Calculated properties

We ran DFT-r2SCAN on the Cd_Mg defect (site 2 of 3) in Ca1 Mg5 Pt6 [Cmmm] (on 1 of 15 sublattice sites) and found that its density of states within about 0.4 eV of the Fermi level is 0.231 states/eV per atom.

We ran rev-vdW-DF2 on the Re_Si defect in 1T-silicon ditelluride (11.1% Re substitution) (remark: doubtful: it relaxed to a cell whose proportions differ from the given one's by over 8%) and found that its density of states within about 0.4 eV of the Fermi level is 0.560 states/eV per atom.

We ran vdW-DF2 on the Br_O defect in corundum-type vanadium(III) oxide (on 1 of 24 sublattice sites) and found that its density of states within about 0.4 eV of the Fermi level is 0.704 states/eV per atom, its spin polarisation near the Fermi level is 80.74 %, its net spin moment of the cell is 32.82 μB and its largest spin moment on one atom is 2.008 μB.

We ran DFT-r2SCAN on Pd3 Se1 [P1] and found that its density of states within about 0.4 eV of the Fermi level is 0.456 states/eV per atom.

When a neutral Se vacancy in Ta2InSe2S2 [Cm] (35-atom cell) is calculated with DFT-HSE06, the density of states within about 0.4 eV of the Fermi level is 0.321 states/eV per atom.

We ran WC on Mn1 Pt3 Si4 Y2 [P-4m2] and found that its density of states within about 0.4 eV of the Fermi level is 0.553 states/eV per atom.

We ran DFT-HSE06 on Au1 Pd1 Sb4 [P4/mmm] and found that its density of states within about 0.4 eV of the Fermi level is 0.326 states/eV per atom.

We ran DFT-r2SCAN on ordered Mg0.75Cd0.25IrRhAl [P-43m] (remark: doubtful) and found that its density of states within about 0.4 eV of the Fermi level is 0.315 states/eV per atom.

When Al5 As1 In1 N5 [P3m1] is calculated with DFT-r2SCAN, the density of states within about 0.4 eV of the Fermi level is 0.088 states/eV per atom.

When the I_S defect (next to 3 W) in ordered W0.5Mo0.5STe [P21/m] (on 1 of 8 sublattice sites) is calculated with r2SCAN+rVV10, the density of states within about 0.4 eV of the Fermi level is 0.341 states/eV per atom.

When Ni1 Si3 Sr2 [Pmm2] is calculated with DFT-PBEsol, the density of states within about 0.4 eV of the Fermi level is 0.429 states/eV per atom.

We ran DFT-r2SCAN on the V_Sn× defect (site 1 of 3) in Hg1 Se6 Sn5 [C2/m] (36-atom supercell) and found that its density of states within about 0.4 eV of the Fermi level is 0.318 states/eV per atom.

When Na substituting for Ir in IrSn2 [Fm-3m] (1 in 8) is calculated with DFT-HSE06, the density of states within about 0.4 eV of the Fermi level is 0.278 states/eV per atom.

We ran DFT-r2SCAN on La2 Rh9 Sr1 [R-3m] and found that its density of states within about 0.4 eV of the Fermi level is 0.960 states/eV per atom.

We ran HSEsol on Au11 Ni6 Pt1 Sc18 [P31m] and found that its density of states within about 0.4 eV of the Fermi level is 0.530 states/eV per atom.

We ran DFT-HSE06 on the Ge_Ga× defect in Ca3 Ga3 Ge2 Rh1 [P-62m] (27-atom supercell) and found that its density of states within about 0.4 eV of the Fermi level is 0.353 states/eV per atom.

When Co1 Ni4 Pd3 [C2/m] is calculated with DFT-PBEsol, the density of states within about 0.4 eV of the Fermi level is 1.350 states/eV per atom, the spin polarisation near the Fermi level is -62.54 % and the largest spin moment on one atom is 1.952 μB.

We ran DFT-HSE06 on Ge2 La3 Pd1 Pt1 [C2/c] and found that its density of states within about 0.4 eV of the Fermi level is 0.584 states/eV per atom and its energy of mixing from La3Pd2Ge2 and La3Pt2Ge2 in the Immm structure is 3.512 meV/atom.

When the Zr_Ti defect in C2 Ti1 W1 [Pmm2] (on 1 of 8 sublattice sites) is calculated with DFT-PBEsol, the density of states within about 0.4 eV of the Fermi level is 0.732 states/eV per atom.

When MgLa14Bi [P4/mmm] is calculated with r2SCAN+D3(BJ)+SOC, the density of states within about 0.4 eV of the Fermi level is 1.348 states/eV per atom.

When TiMnCoSn [F-43m] is calculated with DFT-PBEsol, the density of states within about 0.4 eV of the Fermi level is 0.611 states/eV per atom.

We ran MS2 on NiAl6 [P-1] and found that its density of states within about 0.4 eV of the Fermi level is 0.366 states/eV per atom.

We ran DFT-PBEsol on Ni3Sn2Sb [Cmcm] and found that its density of states within about 0.4 eV of the Fermi level is 0.479 states/eV per atom, its shear modulus (Hill average) is 57.50 GPa, its Young's modulus (Hill average) is 150.5 GPa, its Poisson's ratio (Hill average) is 0.309, its longitudinal speed of sound in a polycrystal is 4.846 km/s and its transverse speed of sound in a polycrystal is 2.548 km/s.

We ran DFT-PBEsol on Sn4 V6 Zr1 [C2/m] (remark: doubtful: it relaxed to a cell whose proportions differ from the given one's by over 8%) and found that its density of states within about 0.4 eV of the Fermi level is 0.679 states/eV per atom.

We ran HSE12s on the Sc_Pd× defect in Pd2 Sc2 Sn1 [R-3m] (35-atom supercell) and found that its density of states within about 0.4 eV of the Fermi level is 0.382 states/eV per atom.

We ran DFT-PBEsol on Ba2 O6 Ru1 Ti1 [I4/mmm] and found that its density of states within about 0.4 eV of the Fermi level is 0.307 states/eV per atom, its spin polarisation near the Fermi level is -39.43 % and its largest spin moment on one atom is 1.140 μB.

We ran MVS on Ge1 Si7 Ta1 Ti7 [Pm] and found that its density of states within about 0.4 eV of the Fermi level is 0.542 states/eV per atom.

We ran MS-B86bl on Ca2 Ga1 Pt7 Si3 [I-4m2] and found that its density of states within about 0.4 eV of the Fermi level is 0.275 states/eV per atom.

When the H_N defect in theta-tantalum mononitride (12.5% H substitution) is calculated with AM05, the density of states within about 0.4 eV of the Fermi level is 0.336 states/eV per atom.

We ran DFT-r2SCAN on the Pb_In defect (next to 4 In and 2 Se) in indium(I) selenide [C2/m] (on 1 of 16 sublattice sites) and found that its density of states within about 0.4 eV of the Fermi level is 0.218 states/eV per atom.

We ran r2SCAN+SOC on Po1 Y1 [Fm-3m] and found that its density of states within about 0.4 eV of the Fermi level is 0.679 states/eV per atom.

When the H_i× defect in Al1 Mo2 N4 W1 [P3m1] (32-atom supercell) is calculated with DFT-PBEsol, the density of states within about 0.4 eV of the Fermi level is 0.497 states/eV per atom.